Computed values

Cu2Ga2STe3 (P1), P1 order with 50% unlike pairs by HSE06 hybrid DFT → ΔE relative to the C2 configuration -0.006 meV/atom
ScRhSnAl$_{4}$ (P4/mmm, #123), in the unit cell of ScRhGaAl$_{4}$ by DFT (PBEsol) → compression modulus 134 GPa